Computed values

Within DFT (PBEsol), S substituting for As in CuGa3As2Se2 (No. 115) (1 out of 8) is found to have a ΔE_sub of 0.1 eV. Cd substituting for In in YCo2In (No. 51) (1 out of 8) was studied in hybrid DFT (HSE06) (remark: doubtful: it includes the strain energy of another functional's geometry), where its ΔE_sub equals 0.2 eV. Ti substituting for Sb in KB2SbO6 (No. 148) (1 out of 4) was studied in r²SCAN+D3(BJ)-ATM, where its ΔE_sub equals -2.7 eV. Within DFT-LDA, Sb substituting for Hg in CdHgTe2 (P3m1) (1 in 9) (remark: doubtful) is found to have a ΔE_sub of 1.6 eV. Within DFT (r2SCAN), Zn substituting for Cu in CuHg2GaTe4 (I-4) (1 in 5) (remark: doubtful) is found to have a ΔE_sub of -0.2 eV. Pd substituting for Cu (site 1 of 2) in Cu3PS4 (No. 31) (1 out of 12) was studied in DFT (r2SCAN), where its ΔE_sub equals 0.9 eV. Within LAK, Ru substituting for Ge in hexagonal Fe3Ge (1 out of 6) (remark: doubtful: it includes the strain energy of another functional's geometry) is found to have a ΔE_sub of 0.8 eV. Within WC, S substituting for F in SrPdF6 (No. 148) (1 out of 24) (remark: doubtful: it includes the strain energy of another functional's geometry) is found to have a ΔE_sub of 3.4 eV.